Calculated properties

| formula | symmetry | case | theory | calculated band gap [eV] | measured |
|---|---|---|---|---|---|
| rhombohedral In₂O₃ | - | - | hybrid DFT (HSE06) | 2.8 | band gap 3.0 eV (corundum type, approximate) |
| Ca8La8Co7PdNb8O48 | P1 | - | hybrid DFT (HSE06) | 2.8 | - |
| Lu12Sb3AsO28 | C2/m | - | r2SCANh | 4.5 | - |
| Au₅Mg | No. 189 | - | DFT (r2SCAN) | 0.0 | - |
| UPb₂TeO₈ | No. 14 | - | hybrid DFT (HSE06) | 3.4 | - |
| ZnSiN₂ | No. 26 | - | hybrid DFT (HSE06) | 4.2 | - |
| SnSr₆O₈ | No. 225 | - | r2SCANh | 3.7 | - |
| AlZnAsSe | No. 25 | - | hybrid DFT (HSE06) | 1.9 | - |
| Ti₂Sc₂O₇ | No. 227 | - | r2SCAN+rVV10 | 2.8 | - |
| Zn₂Pd₃Ba | No. 191 | - | DFT (r2SCAN) | 0.0 | - |
| Hf₂CuNaSe₅ | No. 63 | - | DD-r2SCANH with spin-orbit coupling | 1.3 | - |
| BiZrO4 | P-1 | start: r²SCAN | GW (G0W0 from r2SCAN) | 2.5 | - |